Compound  Space group  Case  Method  Remark  Result
DyZnAsO  P4/nmm  -  py-sc-fermi, on r²SCAN's energies with HSE06's band edges  -  Fermi level at 300 K, above the valence-band top -0.05 eV; log10 of the free holes per cm³ at 300 K 20.4; log10 of the dissolved acceptor atoms per cm³ 20.4
antiperovskite CCo3Mg  -  -  r2SCAN meta-GGA  -  largest atomic moment 1.23 μB; magnetisation 0.00 T; size of the spin polarisation at Fermi level 0.00 %; lead of parallel spins over the best other order -34 meV per magnetic atom
NaSrCaSi4O10F  P-1  (110) surface  r2SCAN meta-GGA  -  ionization energy 5.2 eV
PtSnZr6 (321)  Pm-3, No. 200  -  r2SCAN meta-GGA  -  surface energy 1.8 J/m2
GeNi4O8Ti  F-43m, No. 216  -  r²SCAN+U  -  density 5.62 g/cm³; energy above competing phases 2 meV/atom
HfVO4  P2/c  -  r2SCAN meta-GGA  -  density 7.92 g/cm³; energy above competing phases 25 meV/atom; cohesive energy 6.93 eV/atom
Al9Mn3Sn  P63/mmc, No. 194  -  r2SCAN meta-GGA  -  largest atomic moment 2.46 μB; magnetisation 0.00 T; size of the spin polarisation at Fermi level 0.00 %; lead of parallel spins over the best other order -23 meV per magnetic atom
ordered BeTe0.5Se0.5 (102)  I-42d, No. 122  -  r2SCAN meta-GGA  -  ionization energy 5.8 eV
MgZrO3  R-3  (0001) surface  r²SCAN+rVV10  about 1.3 eV more on a face of like energy  semilocal ionisation energy 6.06 eV; semilocal electron affinity 0.98 eV
Al3Cu6Li (010)  P21/m, No. 11  slab: large  BEEF-vdW, on RPBE's structures  -  adsorption energy of S by BEEF-vdW -1.56 eV
SrS3  P-421m  (101) surface  r2SCAN meta-GGA  -  ionization energy 4.8 eV
Co16GaRu47  Cm, No. 8  -  r2SCAN meta-GGA  -  shear modulus 154 GPa; Young's modulus 391 GPa
Na7O32Ti16  Pm, No. 6  -  r2SCAN meta-GGA  -  formation energy -3.1 eV/atom
Fe4Ga (121)  I4/m, No. 87  slab: large  RPBE  -  adsorption energy of O by RPBE -0.692 eV
Ag8Hg16PdIn7Se32  P1  -  r²SCAN+rVV10  -  density 6.97 g/cm³; energy above competing phases 54 meV/atom; cohesive energy 2.60 eV/atom; states at Fermi level 0.08 per eV per atom
LuRu2Sc  Fm-3m, No. 225  -  r2SCAN meta-GGA  -  formation energy -0.5 eV/atom